With LAK on r2SCAN geometries, we obtain for an O atom (bonded to 2 In and 1 Ga; 2.65 Å from the defect) at an O vacancy holding two H (charge 0; as two H on metals; the missing O was bonded to 2 In and 2 Ga; nearest metals Ga at 1.8 Å, In at 2.3 Å, Ga at 2.5 Å, In at 2.6 Å and Ga at 3.5 Å) in a-In-Ga-O (cation ratio In:Ga = 3:1) (remark: such values missed their lab check; a learned potential made the glass) a C_Q(¹⁷O) of 5.52 MHz.

Calculations on a B–Be defect pair (B_C–Be_Si) in 4H-SiC (4H polytype, charge -2, spin 1/2, on the hexagonal site of Si and the quasi-cubic site of C, about Cs symmetry, nucleus: C with 3 Si at 1.84 to 1.85 Å and 1 Be at 1.85 Å, 3.11 Å from the atom with the most spin, mean of 2 alike) with r2SCAN on HSE06 geometries (remark: in a test radical the isotropic part was over 25% off the all-electron value) yield a carbon-13 contact hyperfine coupling of 19.1 MHz and an axial component b of the carbon-13 hyperfine tensor (A∥ = a + 2b) of 4.13 MHz.

Calculations on a Ga atom (bonded to 5 O; 3.01 Å from the defect) at interstitial H (charge -1; as H on metal; nearest metals In at 1.8 Å, In at 1.9 Å, Ga at 2.6 Å, Ga at 3.0 Å and Ga at 3.1 Å) in a-In-Ga-O (cation ratio In:Ga = 1:2) with LAK on r2SCAN geometries (remark: such values missed their lab check; a learned potential made the glass; usually not the lowest form at this charge; includes a lasting rearrangement of the glass) yield a ⁷¹Ga QCC (C_Q) of 7.4 MHz.

Calculations on a freestanding 1.48-nm-thick (11-20)-oriented thin film of Al3 Pd2 [P-3m1] (7-layer slab) with RPBE on rescaled r2SCAN geometries yield a Fermi-level DOS per atom of 0.372 states/(eV atom).

With HSE06 on r2SCAN+rVV10 geometries, we obtain for Ruddlesden-Popper Sr5Ti4O13 with Sr-site Pb substitution (x = 1/2 per formula unit) (P1, fully optimized at zero pressure) (remark: not checked against measurements) a calculated E_gap of 2.59 eV.

Calculations on an Al–W defect pair (Al_Zr–W_Hf) in Hf1 O4 Zr1 [Pc] (atomically ordered alloy, global-minimum geometry for each charge state q) with HSE06 hybrid DFT (remark: not checked against measurements) yield an Ω_rel at q = 0 of -8.3 Å3.

Calculations on the aqueous cleavage of the Ge-O bond of Ge(OH)3-OSiH3 (a cluster model of SiGe's oxide) by acid hydrolysis with H3O⁺ (2 further explicit waters, etchant at 1 mol/L, associative path) with r2SCAN-D4/SMD//B3LYP-D4 (remark: this method missed its lab check; probably too high, as the hydronium must stay beside the bond) yield a Gibbs free energy barrier at 25 °C (largest rise from the reactants or any preceding minimum) of 50.3 kJ/mol and a lg(k/s⁻¹) per bond from Eyring theory at 25 °C and c(etchant) = 1 mol/L of 4.0.

With HSE06 on r2SCAN geometries, we obtain for an In atom (bonded to 6 O at 2.10 to 2.48 Å) in non-crystalline In–Ga–Zn oxide with [In]:[Ga]:[Zn] = 2:1:1 (quenched structure 8, no defects) (remark: such values missed their lab check, which had only other elements; a learned potential made the glass) a ¹¹⁵In quadrupolar coupling constant C_Q of 114 MHz.